Calculated properties

We ran PET-OMat-S (machine-learned potential) on SrCaCo4N4 (I422) (remark: doubtful: the cell and its end members may not have kept one structure) and found that its excess enthalpy over a mechanical mixture of I4/mcm SrCo2N2 and I4/mcm CaCo2N2 is 4.103 meV/atom.